Computed values

1. gaseous ReO2Cl, name: chlorodioxorhenium: binary-encounter-Bethe (BEB) theory on Hartree-Fock orbitals with an ωB97M-V threshold (remark: not checked against measurements; Hartree-Fock's electronic state may differ from DFT's) total electron ionization cross section at 12 eV 0.206 Å², total electron ionization cross section at 15 eV 0.646 Å², total electron ionization cross section at 20 eV 2.48 Å², total electron ionization cross section at 30 eV 5.47 Å², total electron ionization cross section at 50 eV 8.21 Å², total electron ionization cross section at 70 eV 9.05 Å²
2. gaseous MoO2ClI, name: chloroiododioxomolybdenum: binary-encounter-Bethe (BEB) theory on Hartree-Fock orbitals with an ωB97M-V threshold (remark: not checked against measurements; Hartree-Fock's electronic state may differ from DFT's) total electron ionization cross section at 12 eV 0.599 Å², total electron ionization cross section at 15 eV 1.97 Å², total electron ionization cross section at 20 eV 5.00 Å², total electron ionization cross section at 30 eV 9.23 Å², total electron ionization cross section at 50 eV 12.6 Å², total electron ionization cross section at 70 eV 13.4 Å²